DFT results

| formula | space group | method | result |
|---|---|---|---|
| CsAcSnS4 | P21/m, no. 11 | r²SCAN+rVV10 | electron m* (∥ b) 0.46 m₀; effective mass of electrons at an angle of 12° to the crystallographic a axis 0.89 m₀; electron effective mass me* at 12° from the (001) normal 3.3 m₀ |
| MgFePt6 | P4/mmm, no. 123 | r2SCAN meta-GGA | net magnetic moment μ 0.59 Bohr magnetons per atom |